Calculated properties

Ti2CoAl3 (R-3m) / DFT-LDA / DOS near E_F (about ±0.2 eV) 1.067 states/eV per atom
O6Pd2Zr (P-31m), -1% [1-100] uniaxial strain / ωB97X / computed E_g (direct) 7.812 eV